Crystal, Case, Functional, Remark, Result
gas-phase reaction TaF4(NEt2) → TaF4(NHEt) + C2H4, -, CCSD(T)//PBE0-D3(BJ), not checked against measurements, one-step enthalpic barrier at 298 K 289.6 kJ/mol
a free-standing (110) film of 8 cation layers cut from polar orthorhombic (Pca21) HfO2, "polar axis c, with 2 H2O taken up on each face per 36 Å² cell", r2SCAN+rVV10, not checked against measurements, "ECN of cation layer 1 from each surface, averaged over the two sides 6.1; ECN of cation layer 2 from each surface, averaged over the two sides 6.6; ECN of cation layer 3 from each surface, averaged over the two sides 6.8; ECN of cation layer 4 from each surface, averaged over the two sides 6.8"
silicon (100)-(2×1) with a single chlorine on each dimer atom, "etch step (*Si)2(*SiCl)Si• + IF5(g) → (*Si)2(*SiCl)SiF + IF4(g) (the dangling bond taking F from IF5), surface unit cell of 1.18 nm²", transition-state theory on r2SCAN+rVV10, this method missed its lab check on barriers; semilocal DFT tends to lower or remove radicals' barriers, "log10 of the pseudo-first-order rate constant in s⁻¹ per free site, from the gas at 1 Torr and 250 °C 3.6; log10 of the pseudo-first-order rate constant in s⁻¹ per free site, from the gas at 1 Torr and 600 °C 3.3"
interstitial Sc solute atom in hydrogenated amorphous silicon carbonitride SiCN:H (39% H), "total charge +1, sample mean over the set of cells", PBEsol on r2SCAN geometries, not checked against measurements; the glass is a bond-switching model; an electronic state is unsure, ΔE‡ for 10 Å migration from the lowest-energy site 3.75 eV